First-principles data

TaIr [I41/amd] was studied in DFT-PBEsol, where its second-order elastic constant C13 equals 221.3 GPa, its second-order elastic constant C33 equals 397.6 GPa, its second-order elastic constant C44 equals 112.8 GPa, its Drude ħω_p (rms average over x, y and z) equals 5.309 eV, its Drude ħω_p (ab-plane component) equals 5.424 eV and its intraband plasma energy for polarisation parallel to the c axis equals 5.072 eV.
Within SG4, PbAl2S4 [I422] is found to have a second-order elastic constant C13 of 23.56 GPa, a second-order elastic constant C33 of 129.6 GPa, a second-order elastic constant C44 of 26.84 GPa, a ν_VRH of 0.259, a speed of sound (longitudinal, polycrystalline) of 4.325 km/s and a speed of sound (shear waves, polycrystal) of 2.466 km/s.
MnNi4 [I4/m] was studied in DFT-PBEsol, where its second-order elastic constant C13 equals 165.7 GPa, its second-order elastic constant C33 equals 277.5 GPa, its second-order elastic constant C44 equals 142.0 GPa, its largest local spin magnetic moment μ_spin equals 3.099 μ_B, its ν_VRH equals 0.292 and its speed of sound (longitudinal, polycrystalline) equals 6.094 km/s. In experiments on Ni0.8Mn0.2 (alloy), the ordered moment is 0.98 μB (for Mn, 96 K, in 20 kOe field, neutron diffuse scattering).
Within DFT-r2SCAN, TaNb5Fe2 [I4/mmm] is found to have a second-order elastic constant C13 of 131.8 GPa, a second-order elastic constant C33 of 250.7 GPa, a second-order elastic constant C44 of 58.91 GPa, a largest local spin magnetic moment μ_spin of 2.073 μ_B, a ν_VRH of 0.353 and a speed of sound (longitudinal, polycrystalline) of 5.087 km/s.
Within DFT-r2SCAN, TiCuAl2 [P4/mmm] is found to have a second-order elastic constant C13 of 88.46 GPa, a second-order elastic constant C33 of 195.6 GPa, a second-order elastic constant C44 of 105.3 GPa, a ν_VRH of 0.230, a speed of sound (longitudinal, polycrystalline) of 7.077 km/s and a speed of sound (shear waves, polycrystal) of 4.191 km/s.
Within DFT-PBEsol, KCu3O2 [P-3m1] is found to have a second-order elastic constant C13 of 9.31 GPa, a second-order elastic constant C33 of 19.67 GPa, a second-order elastic constant C44 of 4.20 GPa, a ν_VRH of 0.355, a speed of sound (longitudinal, polycrystalline) of 2.672 km/s and a speed of sound (shear waves, polycrystal) of 1.268 km/s.
Al2SiTe [I-42d] was studied in DFT (LDA), where its second-order elastic constant C13 equals 45.05 GPa, its second-order elastic constant C33 equals 90.24 GPa, its second-order elastic constant C44 equals 38.17 GPa, its ν_VRH equals 0.282, its speed of sound (longitudinal, polycrystalline) equals 5.416 km/s and its speed of sound (shear waves, polycrystal) equals 2.983 km/s.
Within DFT-PBEsol, TaMoGa [I4mm] is found to have a second-order elastic constant C13 of 135.4 GPa, a second-order elastic constant C33 of 357.1 GPa, a second-order elastic constant C44 of 100.2 GPa, a Drude ħω_p (rms average over x, y and z) of 3.133 eV, a Drude ħω_p (ab-plane component) of 2.875 eV and an intraband plasma energy for polarisation parallel to the c axis of 3.595 eV.
Within DFT-PBEsol, LiYSe2 [P-3m1] is found to have a second-order elastic constant C13 of 11.76 GPa, a second-order elastic constant C33 of 81.03 GPa, a second-order elastic constant C44 of 19.90 GPa, a ν_VRH of 0.230, a speed of sound (longitudinal, polycrystalline) of 4.122 km/s and a speed of sound (shear waves, polycrystal) of 2.442 km/s.
Within r2SCAN+rVV10, Ti2V3S4Se6 [P3m1] is found to have a second-order elastic constant C13 of 13.69 GPa, a second-order elastic constant C33 of 40.23 GPa, a second-order elastic constant C44 of 13.76 GPa, a largest local spin magnetic moment μ_spin of 1.276 μ_B and a ν_VRH of 0.276.
LaPdSi [P-6m2] was studied in HISS+SOC, where its second-order elastic constant C13 equals 72.06 GPa, its second-order elastic constant C33 equals 113.3 GPa, its second-order elastic constant C44 equals 24.24 GPa, its ν_VRH equals 0.376, its speed of sound (longitudinal, polycrystalline) equals 4.441 km/s and its speed of sound (shear waves, polycrystal) equals 1.979 km/s.
LiIn2BiI6 [R3] was studied in DFT-PBEsol, where its second-order elastic constant C13 equals 5.11 GPa, its second-order elastic constant C33 equals 13.06 GPa, its second-order elastic constant C44 equals 5.10 GPa, its ν_VRH equals 0.277, its speed of sound (longitudinal, polycrystalline) equals 1.849 km/s and its speed of sound (shear waves, polycrystal) equals 1.026 km/s.